| formula | space group | method | result |
|---|---|---|---|
| Cd₂OS | Cm | r2SCAN | elastic constant (C44) 18.5 GPa; elastic constant (C55) 17.8 GPa; elastic constant (C66) 13.4 GPa; elastic constant (C15) 0.0 GPa; elastic constant (C25) 5.3 GPa; elastic constant (C35) -14.3 GPa |
| TiPtSi | F-43m | r2SCAN | elastic constant (C11) 251 GPa; elastic constant (C12) 145 GPa; elastic constant (C44) 100 GPa |
| half-Heusler TiPtGe | - | r2SCAN | elastic constant (C11) 227 GPa; elastic constant (C12) 138 GPa; elastic constant (C44) 88.7 GPa |
| lithium zinc germanate | Pc | r2SCAN | elastic constant (C44) 46.2 GPa; elastic constant (C55) 46.6 GPa; elastic constant (C66) 39.6 GPa; elastic constant (C15) -0.4 GPa; elastic constant (C25) -0.9 GPa; elastic constant (C35) 0.6 GPa |